Formula  Symmetry  Case  Functional  Remark  Result  lab value
W2GaC  R3m  under biaxial strain of -1.2% in the (0001) plane  rSCAN  -  electronic DOS in a window of about ±0.2 eV centered on the Fermi energy 0.559 states/eV per atom; mean magnitude of the group velocity on the Fermi surface 4.085 10⁵ m/s  -
Ge2Sn3S7Se3  P3m1  -  r²SCAN+D3(BJ)  without LO-TO splitting  maximum zone-center phonon frequency (no LO-TO splitting) 371 cm-1  -
ScHgZnAl  F-43m  in the ScAgZnAl lattice  r²SCAN  -  calculated electronic band gap 0.00 eV  -
RbLaO2  R3m  -  GGA-PBEsol  -  εs 17.9  -
Nb2VAu2  I4/mmm  -  GGA-PBEsol  -  in-plane ρ0 × λ (⊥ c) 9.986 10⁻¹⁶ Ω m²; (ρλ)_c 15.40 10⁻¹⁶ Ω m²; polycrystalline Poisson's ratio ν (Hill average) 0.387; aggregate compressional wave velocity VP 4.539 km s⁻¹; vt (polycrystal) 1.948 km s⁻¹; θD from elastic constants 258.1 K  -
KIrSe2  R3m  -  GGA-PBEsol  -  directionally averaged hole effective mass (harmonic mean) 0.919 m₀; polycrystalline shear modulus in the Voigt-Reuss-Hill approximation 32.33 GPa; isotropic Young's modulus in the Voigt–Reuss–Hill (VRH) scheme 82.71 GPa; elastic constant C11 136.2 GPa; elastic constant C12 50.08 GPa  -
CsNaHgF6  P312  -  HISS+SOC  doubtful  calculated electronic band gap 1.40 eV  -
gamma′-trinickel aluminide  -  under biaxial strain of +0.8% in the (001) plane  r²SCAN  -  magnetization M 0.22 μB/atom  unstrained Ni3Al (L12, Pm-3m): saturation moment per atom = 0.0575 μB
Zr2Pt2GaSb  I-42d  -  GGA-PBEsol  without LO-TO splitting  maximum zone-center phonon frequency (no LO-TO splitting) 236 cm-1  -
Ti5Ag3  P-4m2  -  WC  doubtful: it includes the strain energy of another functional's geometry  ΔEf 0.03 eV/atom  -
In4Sn  C2/m  -  GGA-PBEsol  -  calculated electronic band gap 0.00 eV  -
K2Li2ZrSe4  C2/m  -  GGA-PBEsol  -  polycrystalline shear modulus in the Voigt-Reuss-Hill approximation 20.66 GPa; isotropic Young's modulus in the Voigt–Reuss–Hill (VRH) scheme 51.40 GPa; polycrystalline Poisson's ratio ν (Hill average) 0.244; aggregate compressional wave velocity VP 3.961 km s⁻¹; vt (polycrystal) 2.306 km s⁻¹  -
ZrPtIn  P63/mmc  -  HSE06  -  electronic DOS in a window of about ±0.2 eV centered on the Fermi energy 0.343 states/eV per atom  -
RuPt2Zn  I-4m2  -  HSE03  -  calculated electronic band gap 0.00 eV  -
La3SnO  Pm-3m  under biaxial strain of +0.8% in the (001) plane  SevenNet-0 (machine-learned potential)  without LO-TO splitting  maximum zone-center phonon frequency (no LO-TO splitting) 168 cm-1  -
InGaSSe  P3m1  under biaxial strain of +1.5% in the (0001) plane  PBEsol on HSE06 bands + SOC  -  isotropic average of the electron mobility at T = 300 K 550.2 cm² V⁻¹ s⁻¹; μn (∥ strain plane, avg., 300 K) 494.4 cm² V⁻¹ s⁻¹; electron mobility μ⊥ (perpendicular to the strained plane, T = 300 K) 661.8 cm² V⁻¹ s⁻¹; orientation-averaged mobility of holes at 300 K 83.06 cm² V⁻¹ s⁻¹; mean in-plane hole mobility at 300 K (plane of strain) 29.39 cm² V⁻¹ s⁻¹; hole mobility perpendicular to the strained plane at 300 K 190.4 cm² V⁻¹ s⁻¹  -
HfZrCoNi  Amm2  -  HSE06  -  electronic DOS in a window of about ±0.2 eV centered on the Fermi energy 0.618 states/eV per atom; mean magnitude of the group velocity on the Fermi surface 3.522 10⁵ m/s  -
half-Heusler TiPtGe  F-43m  at a pressure of 6 GPa  evGW0@r²SCAN  -  calculated electronic band gap 1.42 eV  -
Ca4AsSe2Cl  I4/mmm  -  HSE06  -  calculated electronic band gap 2.31 eV  -
KTlS3  Cmc21  -  PBE0-1/3  -  calculated lowest direct bandgap 2.744 eV  -
TiNbCN  P4/mmm  -  GGA-PBEsol  -  θD from elastic constants 826.3 K  -
Li3LaSb2  P-3m1  on the lattice of Li3LaBi2  optB88-vdW  without LO-TO splitting  maximum zone-center phonon frequency (no LO-TO splitting) 364 cm-1  -
Al2PAs  R3m  +2.25% biaxial strain in the (0001) plane  r²SCAN  -  ε⊥ (normal to the (0001) plane) -1.060 %  -
ZrRuPdSi2  I-4m2  -  HSE06  -  calculated electronic band gap 0.00 eV  -